Simulation summary

Q: What does PBEsol on HSE06 bands + spin-orbit coupling give for rhombohedral magnesium indium aluminum oxide MgInAlO4 in No. 160 (under uniaxial strain of +1% in the [0001] direction)?
A: The directionally averaged electron mobility at 300 K is 213.8 cm² V⁻¹ s⁻¹, the electron mobility along the stress direction at 300 K is 162.2 cm² V⁻¹ s⁻¹ and the mean electron mobility transverse to the applied stress at 300 K is 239.6 cm² V⁻¹ s⁻¹.

Q: What does HSE give for tetragonal CsNaCdSnS4 in No. 82?
A: The calculated direct band gap is 2.956 eV.

Q: What does r²SCAN give for KAuS in Cmcm (remark: without LO-TO splitting)?
A: The highest-frequency Γ mode without LO–TO splitting is 326 cm-1.

Task: estimate the GGA-PBEsol result for Cd2Hg2ZnS5 in Cm.
Answer: frequency of the lowest Γ-point optical mode (negative values denote imaginary frequencies) 25.61 cm-1